DFT results

Crystal & Space group & Method & Calculated band gap [eV] \\
\hline
NiAl12 & I4/mmm & r2SCAN meta-GGA & 0.0 \\